1. kawazulite (Bi2Te2Se), +5.4% shear strain between [11-20] and [1-100]: r2SCAN+D3(BJ) lowest optical phonon at the zone centre (negative if imaginary) 34.50 cm⁻¹
2. Tl2GeS [I-42d, no. 122]: GGA-PBEsol lowest optical phonon at the zone centre (negative if imaginary) 24.38 cm⁻¹